Simulation summary

Cu3ZnGa2 [P4/mmm] was studied in HSE06, where its lowest optical-branch frequency at the BZ center (negative for an imaginary mode) equals 77.55 1/cm.
Within HSE06, calcium titanate-type magnesium aluminum oxide (+1% uniaxial strain along [001], other dimensions held) is found to have a calculated Eg^dir of 6.984 eV.